Computed values

Within r²SCAN+U and HSE06, MgNiP4O12 in C2/c, monoclinic is found to have a highest infrared-active longitudinal optical mode frequency of 1378 1/cm. CaTiW(PO4)3 in Cc, monoclinic was studied in r²SCAN+U and HSE06, where its highest infrared-active longitudinal optical mode frequency equals 1261 1/cm. SmMn(SeO3)2Cl in P-1, triclinic was studied in r²SCAN+U and HSE06, where its highest infrared-active longitudinal optical mode frequency equals 842 1/cm. Within r2SCAN, Cs2MgFe(CN)6 in Fm-3m, cubic is found to have a highest infrared-active longitudinal optical mode frequency of 2149 1/cm. Cs3Mo2Br9 in P6_3/mmc, hexagonal was studied in r²SCAN+U+rVV10 and HSE06, where its highest infrared-active longitudinal optical mode frequency equals 255 1/cm. ZnAl2Te2Se2 in P1, triclinic was studied in r²SCAN and r²SCAN+rVV10, where its highest infrared-active longitudinal optical mode frequency equals 375 1/cm. Within r2SCAN, SrAl2SiO3N2 in P2_12_12_1, orthorhombic is found to have a highest infrared-active longitudinal optical mode frequency of 1035 1/cm. K2Co3V2O8(OH)2 in C2/m, monoclinic was studied in r²SCAN+U and HSE06, where its highest infrared-active longitudinal optical mode frequency equals 3589 1/cm. SrGaAlSe4 in P4/nbm, tetragonal was studied in r²SCAN and r²SCAN+rVV10, where its highest infrared-active longitudinal optical mode frequency equals 419 1/cm. Ni3Sb4O6F6 in I-43m, cubic was studied in r²SCAN+U and HSE06 (remark: has imaginary modes), where its highest infrared-active longitudinal optical mode frequency equals 775 1/cm. SrMgSF2 in P4mm, tetragonal was studied in r2SCAN, where its highest infrared-active longitudinal optical mode frequency equals 462 1/cm. LaCrO4 in I4_1/amd, tetragonal was studied in r²SCAN+U and HSE06, where its highest infrared-active longitudinal optical mode frequency equals 954 1/cm. Ba2CuScO4 in P4/mmm, tetragonal was studied in r2SCAN, where its highest infrared-active longitudinal optical mode frequency equals 728 1/cm. Within r2SCAN, Li5GaS4 in P2_1/m, monoclinic is found to have a highest infrared-active longitudinal optical mode frequency of 474 1/cm. Within r²SCAN+U and HSE06, Ca2TiTaO6 in P2_1/m, monoclinic is found to have a highest infrared-active longitudinal optical mode frequency of 785 1/cm. Within r²SCAN and HSE06, Sc2CrTeO8 in Cmmm, orthorhombic is found to have a highest infrared-active longitudinal optical mode frequency of 869 1/cm. Within r²SCAN and r²SCAN+rVV10, Cs2Li3I5 in C2/m is found to have a highest infrared-active longitudinal optical mode frequency of 334 1/cm. AgAl(SO4)2 in C2/m, monoclinic was studied in r2SCAN, where its highest infrared-active longitudinal optical mode frequency equals 1303 1/cm. Within r²SCAN and r²SCAN+rVV10, galena (PbS) in Fm-3m is found to have a highest infrared-active longitudinal optical mode frequency of 225 1/cm. In experiments on PbS (Fm-3m), the zone-centre LO phonon is 223 cm⁻¹ (cubic). Within r²SCAN and PBEsol+U, EuIr2P2 in P3_221, trigonal is found to have a highest infrared-active longitudinal optical mode frequency of 505 1/cm. Within r2SCAN, NaYSiO4 in Pnma is found to have a highest infrared-active longitudinal optical mode frequency of 1060 1/cm. Within r²SCAN and r²SCAN+rVV10, In2Te3 in I41md is found to have a highest infrared-active longitudinal optical mode frequency of 209 1/cm. Within r²SCAN and r²SCAN+rVV10, CdInPSe in R3m is found to have a highest infrared-active longitudinal optical mode frequency of 333 1/cm. Within r2SCAN, Sr2(SO3)(SO4) in Cm is found to have a highest infrared-active longitudinal optical mode frequency of 1182 1/cm. Within r2SCAN, Ag3Sc3TiSe8 in R-3m, rhombohedral is found to have a highest infrared-active longitudinal optical mode frequency of 288 1/cm. Within r²SCAN and r²SCAN+rVV10, PtP2S6 in C2, monoclinic is found to have a highest infrared-active longitudinal optical mode frequency of 601 1/cm. Rb2CaH4 in I4/mmm, tetragonal was studied in r2SCAN, where its highest infrared-active longitudinal optical mode frequency equals 1231 1/cm. Within r²SCAN and r²SCAN+rVV10, BiCO3 in R-3m is found to have a highest infrared-active longitudinal optical mode frequency of 1528 1/cm. CaCuCrS3 in P2_1/m, monoclinic was studied in r²SCAN and HSE06, where its highest infrared-active longitudinal optical mode frequency equals 351 1/cm. RbFeS2 in Immm, orthorhombic was studied in r²SCAN+rVV10 and HSE06 (remark: has imaginary modes), where its highest infrared-active longitudinal optical mode frequency equals 406 1/cm. Within r2SCAN, CsLi2(OH)3 in P2_1/m, monoclinic is found to have a highest infrared-active longitudinal optical mode frequency of 3822 1/cm. BaGa2Se4 in I422, tetragonal was studied in r²SCAN and r²SCAN+rVV10, where its highest infrared-active longitudinal optical mode frequency equals 272 1/cm.